DFT results

Cs single atom on a free-standing 1H-MoS$_{2}$ monolayer with a single O-for-S substitution in the top S layer, transition-state structure for through-plane migration across the sheet
functional: r2SCAN+rVV10
height above the sheet's mid-plane: -0.17 Å
Bader charge of Cs: 0.65 e
Hirshfeld moment of Cs: 0.07 μB
net spin moment: 1 μB
shortest Cs-O distance: 2.36 Å
shortest Cs-Mo distance: 2.45 Å

bare W(110), reaction RuCp2 → Ru(C5H5)* + C5H5* (RuCp2 = bis(cyclopentadienyl)ruthenium), 1.13 nm² cell, gas at 10 Pa
functional: transition-state theory on optB88-vdW//r2SCAN+rVV10
remark: r2SCAN+rVV10 missed its lab check on sticking probabilities; a higher saddle may lie on the way; crowded by its periodic images
log10 of the reverse rate constant in s⁻¹ (250 °C): 0.3
log10 of the reaction probability per collision (250 °C): 0.0